Computed values

cobalt disilicide (Fm-3m) (fluorite lattice, pulled along [210], free to deform laterally and in shear) was studied in RPBE (remark: the same calculation in r2SCAN missed its lab check; in r2SCAN an instability sets in before the peak), where its ideal tensile strength σ_ideal at the first Cauchy stress maximum equals 27.6 GPa.
Within RPBE//r2SCAN+rVV10, the etch step (*O)SiF3 + HCl(g) → *OH + SiClF3(g) (HCl breaking the last Si-O back bond; once the site has reacted with 2 HF) on silanol-terminated alpha-cristobalite SiO2 (101) surface, 4.9 OH nm⁻², all single silanols (1.63 nm² supercell) (remark: r2SCAN+rVV10 missed its lab check on barriers) is found to have a reaction barrier with respect to the adsorbed reactant of 1.69 eV, an E_TS relative to the separated reactants of 1.51 eV and an activation energy of the reverse reaction, measured from the adsorbed products of 1.33 eV.
Within GGA-PBEsol, titanium nitride (Fm-3m) (relaxed [111] tensile loading at a fixed hydrostatic pressure of 4 GPa, with the pressurized crystal as the stress and strain reference) is found to have a true stress at 1% elongation of 4.53 GPa, a true stress at 2.5% elongation of 11.2 GPa, a true stress at 5% elongation of 21.9 GPa, a true stress at 7.5% elongation of 32.3 GPa, a true stress at 10% elongation of 42.3 GPa and a true stress at 12.5% elongation of 51.8 GPa.
A B atom (in BCl2; bonded to 2 Cl, and to N of the surface) of reacted BCl3 (split into BCl2 (on N and Si) and Cl (on Si)) on bare β-Si3N4(0001) (coverage 0.67 per nm²) was studied in r2SCAN ΔSCF on r2SCAN+rVV10 geometries (remark: not checked against measurements; the surface is metastable, as it has a lower form; other products may be lower), where its initial-state contribution to the B 1s core-level shift relative to B bonded to 3 Cl in gas-phase BCl3 equals 0.36 eV.
Within ωB97M-V//r2SCAN+rVV10, the reaction Si-H* + SiH(NMe2)3 → Si-SiH(NMe2)2* + HNMe2 (ligand exchange on a hydrogen-ended surface) on Si0.5Ge0.5(100)-(2×1), with one H on each dimer atom (1.22 nm² cell) (remark: not checked against measurements; includes a rearrangement after desorption; one random arrangement of the alloy) is found to have an overall energy barrier including desorption (largest rise from any state to a later one) of 1.28 eV.
Within HSE06 hybrid DFT, Co on a lattice site (CoSi) in silicon (charge -1, spin 1, about Cs symmetry, nucleus: Si with 1 Co at 2.31 Å and 3 Si at 2.34 to 2.35 Å, 2.31 Å from the atom with the most spin) (remark: the isotropic part lacks core polarization) is found to have a smallest-magnitude principal value of the ²⁹Si hyperfine tensor of -8.80 MHz, a ²⁹Si A-tensor principal component of second-largest magnitude of -9.53 MHz and a ²⁹Si HF tensor principal value A_ii (largest in magnitude) of -16.1 MHz.
HfO2 with the tetragonal P42/nmc structure (in-plane lattice fixed to the polar phase's (101) plane at +1% biaxial strain, most stable orientation of this phase) was studied in DFT-LDA (remark: the same calculation in r2SCAN+rVV10 missed its lab check; functionals disagree widely), where its direction-averaged clamped-strain static permittivity equals 59.6, its static permittivity normal to the film at fixed strain, with its fourfold axis at about 45° to the film's normal equals 46.4, its smallest eigenvalue of the static ε_r tensor at zero strain change equals 17.8, its median principal value of the static relative permittivity tensor, constant strain equals 76.8 and its maximum principal value of the clamped static dielectric tensor (constant strain) equals 84.2.
Within r2SCAN meta-GGA, an O atom (neighbours Ga at 1.84 Å (which has 5 O), Ga at 1.87 Å (5 O), In at 2.09 Å (4 O)) in amorphous InGaZnO4 of low density (4.75 g/cm³) (defect-free, quenched sample 7) (remark: not checked against measurements; a learned potential made the glass) is found to have an initial-state O 1s core-level shift (CLS) from the mean O binding energy in the defect-free film of 0.08 eV.